Task: estimate the DFT (PBEsol) result for atomic H_ads on the (110) face of W in Im$\bar{3}$m (surface: vicinal (5 4 $\bar{1}$) (no reconstruction), step-edge direction: [1$\bar{1}$1], terrace width: 11.6 Å, coverage: 1 H per 8.2 Å of step, adsorption site: step, coordination: 2 step-edge W) (remark: not checked against measurements).
Answer: energy relative to its best terrace site -0.18 eV